Computed values

Task: estimate the LC-ωPBE result for PdCs2F3Cl (Amm2, no. 38) (remark: without LO-TO splitting).
Answer: highest-frequency Γ mode without LO–TO splitting 509 cm^-1